formula	symmetry	case	functional	remark	result	measured
monoclinic ZrO<sub>2</sub>	-	migration of the Mn interstitial, path: the lowest for long-range travel along one line, charge +3	PBEsol	a rival form or path lies close; the supercell may bias an open shell's anisotropy; not checked against measurements	slope of the migration barrier with tensile biaxial strain in the (001) plane -12 meV/%; slope of the migration barrier with tensile strain under uniaxial stress along [100] 50 meV/%	-
CaF<sub>2</sub>	Fm-3m	S<sub>F</sub>	DD-RSH-CAM	a further charge may be stable; the carriers may be the host's own; a charge may not be stable; this method missed its lab check	highest stable charge 5 e	-
SiH<sub>2</sub>N(C(CH<sub>3</sub>)(NCH<sub>3</sub>))(CH<sub>3</sub>)* → Me-amd* + SiH<sub>2</sub>* on Si-terminated RhSi(011) (MnP-type, b < a < c)	-	Me-amd: N,N'-dimethylacetamidinate	r2SCAN+rVV10//rev-vdW-DF2	not checked against measurements	reaction energy (each species adsorbed separately) 0.25 eV	-
bond scission of adsorbed OSiO that gives SiO* and O* on ruthenium (0001)	-	-	harmonic transition-state theory on r2SCAN+rVV10//rev-vdW-DF2	the same calculation in rev-vdW-DF2 missed its lab check on barriers	log10 of the forward rate constant in s⁻¹ (200 °C) 4.6; log10 of the forward rate constant in s⁻¹ (300 °C) 6.2; log10 of the forward rate constant in s⁻¹ (400 °C) 7.3; log10 of the backward rate constant in s⁻¹ (300 °C, per site at unit coverages) 4.5	-
amorphous InGaZnO4 (cooled at 270 K/ps)	-	O atom (bonded to 1 Ga and 2 Zn; 3.33 Å from the defect) at an O vacancy holding one H (charge +1; as H on metal; the missing O was bonded to 1 In, 1 Ga and 2 Zn; nearest metals Ga at 1.9 Å, In at 2.2 Å, Zn at 2.3 Å, Zn at 2.5 Å and Zn at 3.6 Å)	HSE06 on r2SCAN geometries	such values missed their lab check; a learned potential made the glass; includes a lasting rearrangement of the glass	quadrupole coupling C_Q of ¹⁷O 5.28 MHz	-
an adlayer of atomic Rh on Rh(211)	-	1.07 nm² cell	optB88-vdW//rev-vdW-DF2	not checked against measurements; at best metastable in rev-vdW-DF2; a forced packing, past saturation	mean formation energy per adsorbate (17.8 per nm², against Rh(s)) 0.26 eV	-
hydroxylated α-Al<sub>2</sub>O<sub>3</sub>(0001) slab bearing 15.3 bridging OH per square nanometer of surface	-	gain peak (mostly the symmetric C-H stretch of CH3 bonded to O; the lower in wavenumber of 2 such) in the infrared difference spectrum (after less before, reacting groups only, field normal to the surface, 20 cm-1 line width) of the step O-H* + Hf(OMe)4 → O-Hf(OMe)3* + MeOH, 1.4 nm² surface cell	r2SCAN+rVV10	not checked against measurements; the product may have lower forms	infrared intensity gained (per cell, as that of one line of the same height) 6.2 km/mol	-
bond scission of adsorbed C<sub>2</sub>H<sub>4</sub> that gives CH<sub>2</sub>CH* and H* on molybdenum (321)	-	-	r2SCAN+rVV10//rev-vdW-DF2	not checked against measurements	reaction energy (each species adsorbed separately) -0.56 eV	-
diamond cubic Si	Fd-3m	Zr on Si's site, with the pure elements as reservoirs	HSE06	a hybrid suits this metal reservoir poorly; not checked against measurements	formation energy with Fermi level in mid gap 2.10 eV; most stable charge with Fermi level in mid gap 0.00 e; formation energy with Fermi level at valence band top (charge 0) 2.10 eV	-
SiH(NMe2)3 adsorbed on bare monoclinic HfO2(-111)	-	undissociated, 0.76 molecules/nm²	r2SCAN+rVV10	-	deformation energy of the surface 0.70 eV; deformation energy of the adsorbate 2.61 eV; interaction energy of the deformed adsorbate and surface -5.35 eV; nonlocal dispersion term of the adsorption energy -0.91 eV	-
amorphous In-Ga oxide (In:Ga = 1:5)	-	Ga atom (bonded to 4 O at 1.79 to 1.91 Å), defect-free, quenched sample 1	r2SCAN	such values missed their lab check; a learned potential made the glass	quadrupole coupling C_Q of ⁷¹Ga 23.0 MHz; field-gradient asymmetry η 0.48	-
formation of Mo(NH)I<sub>2</sub>* and I* from Mo(NH)I<sub>3</sub>* on the Mo/N-terminated β-Mo<sub>2</sub>N(001) slab	-	-	r2SCAN+rVV10//rev-vdW-DF2	this method puts whole depositions too far uphill; the program warned about an electronic state	reaction energy (each species adsorbed separately) -0.71 eV	-
Cu	Fm-3m	(465) facet, vicinal to (111), no surface reconstruction	RPBE on rescaled PBEsol geometries	not checked against measurements	surface energy 1.21 J/m2	Cu (Fm-3m): mean surface energy 1.72 J/m² (at melting point)
gas-phase dissociative electron attachment e⁻ + Si(nPr)Cl3 → SiCl3 + nPr⁻	-	-	CCSD(T)//ωB97X-D3(BJ)	not checked against measurements	thermochemical threshold energy at 0 K 3.96 eV	-
V_O in a-In-Ga-Zn-O (In:Ga:Zn = 3:1:1)	-	averaged over sites	r2SCAN	a learned potential made the glass; probably too shallow; leaves out levels buried in the valence band, so may be too shallow; some of its traps are shallow in r2SCAN, and may ionise in a larger cell	filled Kohn-Sham defect level relative to the conduction band minimum (charge 0) -0.48 eV	-
the reaction SiHBr2* → SiBr2* + H* on Si-terminated TiSi(210) (axes b < c < a)	-	-	harmonic transition-state theory on optB88-vdW//rev-vdW-DF2	the same calculation in rev-vdW-DF2 missed its lab check on barriers	log10 of the forward rate constant in s⁻¹ (200 °C) 6.5; log10 of the forward rate constant in s⁻¹ (300 °C) 7.7; log10 of the forward rate constant in s⁻¹ (400 °C) 8.5; log10 of the backward rate constant in s⁻¹ (300 °C, per site at unit coverages) 8.5	-